| compound | symmetry | case | theory | remark | result |
|---|---|---|---|---|---|
| Al5NP3As | #44 | (010) facet, 7.5 Å film | hybrid DFT (HSE06) | - | electron affinity χ 3.9 eV |
| W2O3I2Br2 | #1 | - | rev-vdW-DF2 | - | ΔHf -1.4 eV per atom |
| SrMgIrGe2 | #119 | neutral Ge on the Ir site (Ge_Ir), 25-atom cell | hybrid DFT (HSE06) | - | DOS within ~0.4 eV of EF 0.344 states/eV per atom |
| MgS (magnesium sulfide) | #216 | - | hybrid DFT (HSE06) | - | elastic Debye temperature θD 380.0 K |
| Sr3Mg2Al4 | #12 | - | SevenNet-0 (machine-learned potential) | - | ΔHf -0.2 eV per atom |
| CuHgF5 | #2 | Al at the Hg position (Al_Hg), 1 in 4 | DFT-PBEsol | - | lattice parameter a 3.677 Å; unit-cell parameter b 5.211 Å; c-axis lattice parameter 5.308 Å; average nearest-neighbor distance at the 6-coordinate dopant site 1.835 Å; ΔV/V (per-atom volumes) -6.075 % |
| Sn4Ge2S3Te3 | #6 | neutral native S interstitial (S_i), 24-atom cell | BLYP | - | computed largest Eg near the Fermi energy 0.507 eV; computed E_LUMO − E_HOMO 0.507 eV |
| Mg2Pd | #140 | - | DFT (r2SCAN) | doubtful | DOS within ~0.2 eV of EF 0.237 states/eV per atom |
| NbNi | #123 | - | r2SCAN+rVV10 | - | DOS within ~0.2 eV of EF 0.884 states/eV per atom; average band velocity magnitude at EF 4.561 10⁵ m/s |
| CaBiS2Br | #12 | - | DFT-PBEsol | without LO-TO splitting | ω_max(Γ) 293 cm⁻¹ |
| V2S3 (vanadium(III) sulfide) | #167 | (10-11) facet, 4.6 Å film | DFT (r2SCAN) | doubtful | IP 5.3 eV |
| Cr23C6-type Fe23B6 | Fm-3m | C substituting for B, 1 in 6 | DFT-PBEsol | - | substitution energy 0.8 eV |
| Sc3Cu2In | #123 | - | DFT (r2SCAN) | - | DOS within ~0.4 eV of EF 0.733 states/eV per atom |
| Li2OsCl6 | #148 | Ta at the Os position (Ta_Os), 1 in 4 | r2SCAN+D3(BJ) | - | lattice parameter a 6.194 Å; c-axis lattice parameter 17.14 Å; average nearest-neighbor distance at the 6-coordinate dopant site 2.361 Å; ΔV/V (per-atom volumes) 1.233 % |
| ZrSnS4 | #12 | sheet, 2 layers | HSE06+D3(BJ) | - | IP 7.3 eV |
| KNbO3 | Amm2 | Ba substituting for K, 1 in 6 | r2SCAN+SOC | - | substitution energy -2.1 eV |